First-principles data

With transition-state theory on r²SCAN+rVV10, we obtain for the reaction Hf(NMe2)4 → C8H23HfN4* + H* (by C-H scission; Hf(NMe2)4 = tetrakis(dimethylamido)hafnium) at a full inhibitor layer of 1,3-diisopropylimidazol-2-ylidene (bound by IiPr → C9H15N2* + ½ H2; 1.9 per nm²), less one molecule per cell, on Ru (0001), bare (surface cell area 1.57 nm², p = 10 Pa) (remark: not checked against measurements; assumes that the H is carried off; from a constrained structure, not a true saddle; the top may be a constrained point on the way into the layer; with estimated vibrations) a log10 of net reaction events per site per second at 150 °C, disregarding competing reactions of 4.1, a log10 of net reaction events per site per second at 250 °C, disregarding competing reactions of 3.2 and a log10 of net reaction events per site per second at 350 °C, disregarding competing reactions of 1.8.

Calculations on the reaction O-H* + Ru(EtCp)2 → O-Ru(EtCp)* + EtCpH (Ru(EtCp)2 = bis(ethylcyclopentadienyl)ruthenium) at a full inhibitor layer of phenylphosphonic acid (bound by PhPO3H2 + OH* → PC6H6O3* + H2O; 3.4 per nm²), less one molecule per cell, on amorphous SiO2 with 4.1 OH per nm² (1.45 nm² cell, gas at 10 Pa) with transition-state theory on optB88-vdW//r²SCAN+rVV10 (remark: not checked against measurements; from a constrained structure, not a true saddle; one patch of a glass that a learned potential made; the slab has a lower form; with estimated vibrations) yield an Arrhenius activation energy referenced to the adsorbed state at 250 °C of 2.21 eV, a log k (base 10, k in s⁻¹) for the surface reaction from the adsorbed state at 250 °C of -10.3 and a log10 of the probability of reaction per gas-surface collision at 250 °C of -19.6.

Calculations on the reaction O-H* + Ru(EtCp)2 → O-Ru(EtCp)* + EtCpH (Ru(EtCp)2 = bis(ethylcyclopentadienyl)ruthenium) at a full inhibitor layer of aniline (bound by aniline + OH* → C6H6N* + H2O; 3.3 per nm²), less one molecule per cell, on hydroxylated hexagonal La2O3(0001) slab with a surface OH concentration of 10.0 nm⁻² (supercell area of 1.20 nm²) with ωB97M-V//r²SCAN+rVV10 (remark: not checked against measurements; the slab has a lower form; the surface has many forms, and lower ones may exist) yield an energy of the transition state with respect to the separated reactants of 2.06 eV, a reaction barrier from the adsorbed state of 3.20 eV and an ETS(inhibited) − ETS(uninhibited), each at its best site of 0.25 eV.

Calculations on bis(acetylacetonato)dicarbonylruthenium adsorbed on bare W(110) (1.48 nm² cell) with r²SCAN+rVV10 (remark: crowded by its periodic images; the adsorbed molecule has a nearly broken bond) yield a closest approach of the molecule's Ru to any surface W atom of 2.51 angstrom.

Calculations on H2 adsorbed on a full inhibitor layer of butanal (bound by butanal → C4H7O* + ½ H2; 5.6 per nm²) on bare TiN(100) (1.78 nm² cell) with r²SCAN+rVV10 (remark: this method missed its lab check on layers' densities and losses) yield an energy of molecular adsorption, with negative values meaning bound of -0.12 eV.

With HSE06-D3(BJ)//r²SCAN+rVV10, we obtain for the reaction Ru(tmm)(CO)3 → C7H5O3Ru* + H* (by C-H scission, and then H2O leaves to the gas; Ru(tmm)(CO)3 = tricarbonyl(trimethylenemethane)ruthenium) at a full inhibitor layer of aniline (bound by aniline + OH* → C6H6N* + H2O; 3.6 per nm²), less one molecule per cell, on native cobalt oxide, modelled as wurtzite CoO(0001) with 5.7 bridging OH/nm² (supercell area of 1.40 nm²) (remark: not checked against measurements; other bonds change too) a ΔE_rxn (separated reactants → adsorbed products) of 0.37 eV and a ΔE, separated reactants → separated products of 0.97 eV.

Calculations on the reaction HfCl4 → HfCl3* + Cl* at a full inhibitor layer of pivalic acid (bound by tBuCOOH + OH* → C5H9O2* + H2O; 3.3 per nm²) on amorphous HfO2 with 6.7 OH/nm² (surface cell area 1.19 nm², p = 10 Pa) with transition-state theory on r²SCAN+rVV10 (remark: not checked against measurements; from a constrained structure, not a true saddle; one patch of a glass that a learned potential made; the top may be a constrained point on the way into the layer; with estimated vibrations) yield a log10 of the attempt frequency for reaction from the adsorbed state in s⁻¹ at 250 °C of 11.4.

Calculations on the reaction O-H* + SiH2Cl2 → O-SiH2Cl* + HCl on amorphous Al2O3 with 7.2 OH per nm² (1.11 nm² cell) with HSE06-D3(BJ)//r²SCAN+rVV10 (remark: r2SCAN+rVV10 missed its lab check on barriers; a lower path may exist; an adduct forms first, over the path's highest saddle; one patch of a glass that a learned potential made; other bonds change too; the saddle covers only part of the step; the slab has a lower form) yield a transition-state energy (relative to the separated reactants, after an earlier step) of -1.04 eV.